Calculated properties

the gas-phase ion-pair formation e⁻ + Te(tBu)Cl → TeCl⁻ + tBu⁺ + e⁻ was studied in r²SCAN-D4//ωB97X-D3(BJ) (remark: not checked against measurements), where its thermochemical threshold at 0 K equals 6.36 eV.